Simulation summary

WC gives C12Si9TaZr2 (space group P31m) (remark: doubtful: it includes the strain energy of another functional's geometry) an energy of mixing from TaSi3C4 and ZrSi3C4 in the P3m1 structure of -0.714 meV/atom.